{"formula": "Ba₅Ga₄Se₁₀", "sg": "Fmm2", "xc": "r²SCAN+rVV10 and r²SCAN", "centre of the most intense infrared absorption band [1/cm]": 233, "integrated IR intensity (strongest peak) [km/mol]": 460, "total IR intensity [km/mol]": 3919, "frequency of the highest polar LO mode [1/cm]": 317}
{"formula": "BaCu₂GeSe₄", "sg": "P3₁21", "xc": "r²SCAN+rVV10 and r²SCAN", "centre of the most intense infrared absorption band [1/cm]": 262, "integrated IR intensity (strongest peak) [km/mol]": 117, "total IR intensity [km/mol]": 1007, "frequency of the highest polar LO mode [1/cm]": 283}
{"formula": "BaSb", "sg": "P6̄2m", "xc": "r²SCAN+rVV10 and r²SCAN", "centre of the most intense infrared absorption band [1/cm]": 116, "integrated IR intensity (strongest peak) [km/mol]": 86.0, "total IR intensity [km/mol]": 219, "frequency of the highest polar LO mode [1/cm]": 139}
{"formula": "Rb2CuV2O4(PO4)2", "sg": "P21/c", "xc": "r²SCAN and HSE06", "centre of the most intense infrared absorption band [1/cm]": 985, "integrated IR intensity (strongest peak) [km/mol]": 2336, "total IR intensity [km/mol]": 13356, "frequency of the highest polar LO mode [1/cm]": 1143}